DFT results

PBEsol predicts that Ti<sub>3</sub>Cu<sub>4</sub>SiGe (P-6) (with the lattice vectors of Hf<sub>3</sub>Cu<sub>4</sub>SiGe) has a density of states within about 0.2 eV of the Fermi level of 0.528 states/eV per atom.
rMS-RPBEl gives PbSiGe2 (Pmm2) (-0.75% biaxial strain in the (001) plane) a density of states within about 0.2 eV of the Fermi level of 0.084 states/eV per atom.
HISS+SOC gives C54 titanium digermanide (Fddd) (+1% strain applied along the [100] axis) a density of states within about 0.2 eV of the Fermi level of 0.247 states/eV per atom, an energy relative to the unstrained cell of 1.027 meV/atom and a uniaxial stress, positive in tension of 2.228 GPa.
BLYP predicts that Ba2IrPdIn4 (Amm2) has a density of states within about 0.2 eV of the Fermi level of 0.476 states/eV per atom.
PBEsol gives Ni2AuSn4 (R-3m) (at 16 GPa) a density of states within about 0.2 eV of the Fermi level of 0.285 states/eV per atom.
PBEsol+SOC predicts that ZrCo<sub>2</sub>P<sub>2</sub> (I4/mmm) has a density of states within about 0.2 eV of the Fermi level of 0.487 states/eV per atom, a largest spin moment on one atom of 0.479 μB and a largest orbital moment on one atom, in size of 0.018 μB.
SCAN gives TiZrTaSe<sub>6</sub> (P3m1) a density of states within about 0.2 eV of the Fermi level of 0.367 states/eV per atom.
MVS predicts that CoReSe4 (Cmmm, orthorhombic) has a density of states within about 0.2 eV of the Fermi level of 0.842 states/eV per atom.